crystal	symmetry	method	remark	result
Al3Te3I	Pnma	r2SCAN+rVV10	-	energy spacing of the two uppermost valence bands 0.00 eV
lithium nickel hydride Li3Ni2H7	I4/mmm	DFT-r2SCAN	-	mean atoms-in-molecules (AIM) charge on Li 0.89 e; mean atoms-in-molecules (AIM) charge on Ni 0.26 e; mean atoms-in-molecules (AIM) charge on H -0.46 e
Cr-Fe compound CrFe8	I4/mmm	DFT-r2SCAN	metallic, and in good metals electrons carry most of the heat	Pugh ratio (K/G) 1.94; P-wave velocity VP 5.92 km s⁻¹; transverse sound velocity 3.27 km s⁻¹; mean sound velocity vm 3.65 km s⁻¹; Debye temperature TD 478 K; minimum lattice contribution to the thermal conductivity 1.3 W/(m·K)
Heusler Co2HfAl	-	DFT-r2SCAN	-	Co–Al nearest-neighbor distance 2.61 Å; Co–Hf nearest-neighbor distance 2.61 Å